With vdW-DF-C09, we obtain for PtTi4Al5 in P4/m, No. 83 a DOS within ~0.2 eV of E_F of 0.600 states/eV per atom.
With DFT (LDA), we obtain for HgIrF6 in R-3, No. 148 a DOS within ~0.2 eV of E_F of 0.822 states/eV per atom.